First-principles data

| Crystal | Space group | Case | Functional | Result | experimental value |
|---|---|---|---|---|---|
| LiFe2GaRh2O8 | P2_12_12_1, No. 19 | - | r2SCAN+U | calculated density 5.94 g cm⁻³; formation energy ΔE_cp relative to the most competing phases 7 meV per atom | - |
| Sr2YN2 | P-3m1 | - | r2SCAN meta-GGA | calculated density 4.31 g cm⁻³; formation energy ΔE_cp relative to the most competing phases 62 meV per atom; atomization energy per atom 4.59 eV atom⁻¹; electronic DOS g(E_F) 0.15 per eV per atom | - |
| Ca4Ta3NbN8 | R-3m | - | r2SCAN meta-GGA | calculated density 7.83 g cm⁻³; formation energy ΔE_cp relative to the most competing phases 26 meV per atom; atomization energy per atom 6.23 eV atom⁻¹; electronic DOS g(E_F) 0.32 per eV per atom | - |
| WC-type VN | P-6m2 | - | r2SCAN meta-GGA | calculated density 6.36 g cm⁻³; formation energy ΔE_cp relative to the most competing phases -188 meV per atom; atomization energy per atom 6.09 eV atom⁻¹; electronic DOS g(E_F) 0.10 per eV per atom | VN (Fm-3m): density = 6.13 g/cm³ (298 K); VN (NaCl type, Fm-3m): cohesive energy = 6.395 eV per atom |
| tetragonal TaO(PO4) | - | - | r2SCAN+rVV10 | calculated density 5.96 g cm⁻³; formation energy ΔE_cp relative to the most competing phases -165 meV per atom; atomization energy per atom 6.56 eV atom⁻¹ | - |
| Tl4RuF6 | R-3c, No. 167 | - | r2SCAN meta-GGA | calculated density 8.30 g cm⁻³; formation energy ΔE_cp relative to the most competing phases 129 meV per atom; atomization energy per atom 3.55 eV atom⁻¹ | - |
| Co6Al5Ge | Cmmm, No. 65 | - | r2SCAN meta-GGA | calculated density 6.79 g cm⁻³; formation energy ΔE_cp relative to the most competing phases 9 meV per atom; atomization energy per atom 4.64 eV atom⁻¹; electronic DOS g(E_F) 0.23 per eV per atom | - |
| ScRuSb | P4_2/mmc, No. 131 | - | r2SCAN meta-GGA | calculated density 7.16 g cm⁻³; formation energy ΔE_cp relative to the most competing phases 185 meV per atom; atomization energy per atom 4.92 eV atom⁻¹; electronic DOS g(E_F) 0.34 per eV per atom | - |
| Sr2PtIn2As3 | P-6m2, No. 187 | - | r2SCAN meta-GGA | calculated density 6.39 g cm⁻³; formation energy ΔE_cp relative to the most competing phases 38 meV per atom; atomization energy per atom 3.76 eV atom⁻¹; electronic DOS g(E_F) 0.32 per eV per atom | - |
| Cs3In2Sb3 | Cmcm, No. 63 | - | r2SCAN+rVV10 | calculated density 4.65 g cm⁻³; formation energy ΔE_cp relative to the most competing phases 63 meV per atom; atomization energy per atom 2.50 eV atom⁻¹ | - |
| KZn12Al | Fm-3c, No. 226 | - | r2SCAN meta-GGA | calculated density 6.24 g cm⁻³; formation energy ΔE_cp relative to the most competing phases 14 meV per atom; atomization energy per atom 1.66 eV atom⁻¹; electronic DOS g(E_F) 0.25 per eV per atom | - |
| LiAlGe7 | P-43m, No. 215 | - | r2SCAN meta-GGA | calculated density 4.66 g cm⁻³; formation energy ΔE_cp relative to the most competing phases 46 meV per atom; atomization energy per atom 3.66 eV atom⁻¹; electronic DOS g(E_F) 0.01 per eV per atom | - |
| Sr3ON4 | I4/mmm, No. 139 | - | r2SCAN+rVV10 | calculated density 4.39 g cm⁻³; formation energy ΔE_cp relative to the most competing phases 86 meV per atom; atomization energy per atom 4.71 eV atom⁻¹ | - |
| BeAl2Se4 | P-42m, No. 111 | - | r2SCAN+rVV10 | calculated density 4.09 g cm⁻³; formation energy ΔE_cp relative to the most competing phases 10 meV per atom; atomization energy per atom 4.15 eV atom⁻¹ | - |
| Tl3Ti(AsO4)3 | P213 | - | r2SCAN meta-GGA | calculated density 6.29 g cm⁻³; formation energy ΔE_cp relative to the most competing phases 22 meV per atom; atomization energy per atom 4.33 eV atom⁻¹ | - |
| Sc4Hf2Si6O19N2 | C2/m, No. 12 | - | r2SCAN meta-GGA | calculated density 4.48 g cm⁻³; formation energy ΔE_cp relative to the most competing phases 52 meV per atom; atomization energy per atom 6.86 eV atom⁻¹ | - |
| Bi4Ni2O9 | P2_1/c, No. 14 | - | r2SCAN meta-GGA | calculated density 9.39 g cm⁻³; formation energy ΔE_cp relative to the most competing phases 72 meV per atom; atomization energy per atom 4.07 eV atom⁻¹ | - |
| Ru2GaGe | Fm-3m, No. 225 | - | r2SCAN+rVV10 | calculated density 10.70 g cm⁻³; formation energy ΔE_cp relative to the most competing phases -3 meV per atom; atomization energy per atom 5.44 eV atom⁻¹; electronic DOS g(E_F) 0.47 per eV per atom | - |
| TiPdPb | Pnma | - | DFT (PBEsol) | calculated density 9.97 g cm⁻³; formation energy ΔE_cp relative to the most competing phases 79 meV per atom; electronic DOS g(E_F) 0.13 per eV per atom | - |
| K2ThCl6 | P-62m, No. 189 | - | r2SCAN+rVV10 | calculated density 3.74 g cm⁻³; formation energy ΔE_cp relative to the most competing phases -39 meV per atom; atomization energy per atom 4.27 eV atom⁻¹ | - |
| ZrH2S | R3m, No. 160 | no spin | r2SCAN meta-GGA | calculated density 4.59 g cm⁻³; atomization energy per atom 4.35 eV atom⁻¹ | - |
| CuTcO4 | I-4, No. 82 | - | r2SCAN+U | calculated density 3.08 g cm⁻³; formation energy ΔE_cp relative to the most competing phases 34 meV per atom | - |
| MnSnN2 | Pna2_1, No. 33 | - | r2SCAN meta-GGA | calculated density 5.96 g cm⁻³; formation energy ΔE_cp relative to the most competing phases 130 meV per atom; atomization energy per atom 4.17 eV atom⁻¹ | - |
| ε1-Cu3Ge | Pmmn, No. 59 | - | DFT (PBEsol) | calculated density 8.95 g cm⁻³; formation energy ΔE_cp relative to the most competing phases -18 meV per atom; electronic DOS g(E_F) 0.27 per eV per atom | - |